Simulation summary

Within DFT (PBEsol), the (110) surface plane of MnPdAl2 [P4/mmm] (8.0 Å film) is found to have a total magnetic moment per atom of 0.7 μB/atom.